Task: estimate the PET-OMat-S (machine-learned potential) result for a neutral native Ag interstitial in tetragonal SrAgCuGe2 (I-4m2) (25-atom cell, from the pure elements).
Answer: defect formation energy 1.6 eV

Task: estimate the PBEsol result for a neutral Mg vacancy in Mg2Cr3GaS8 (R-3m) (28-atom cell, from the pure elements) (remark: not the ground state).
Answer: defect formation energy 3.8 eV